Calculated properties

* Ba2Ru2AsPF2 [Imma], +3% shear strain between [100] and [001]: HSE06 computed bandgap 0.00 eV
* PtRu [R-3m]: HSE06 computed bandgap 0.00 eV
* MgAg2SiTeSe3 [Cc]: PBEsol computed bandgap 0.00 eV
* CrMn2AuN [P4/mmm]: MVS computed bandgap 0.00 eV
* In3N2As [I4/mmm]: MN15-L computed bandgap 0.00 eV
* BaFeSb2O6 [R3]: HSE12s computed bandgap 1.28 eV
* PbGeS2O8 [R-3m]: WC computed bandgap 2.91 eV
* GaSF [Amm2]: LDA computed bandgap 1.95 eV
* WFe3Si2 [P4/mmm], at 12 GPa: HSE06 computed bandgap 0.00 eV
* PbZrP2O8 [C2/m]: r²SCAN0 computed bandgap 6.94 eV
* CrNi [P4/mmm]: PBEsol computed bandgap 0.00 eV
* H4Pb2CuO4Cl2 [P4mm]: GW (G0W0 from r²SCAN) computed bandgap 3.23 eV
* Y4CuAg2In [R-3m]: HSE06 computed bandgap 0.00 eV
* RePtS2Se2 [Cm], on the lattice of TaPtS2Se2: HSE06+D3(BJ) computed bandgap 0.00 eV
* C2H4Se2 [Pna21]: optB88-vdW computed bandgap 1.36 eV
* Pd2Ni3GeSi3 [Amm2], +3.6% shear strain between [010] and [100]: WC computed bandgap 0.00 eV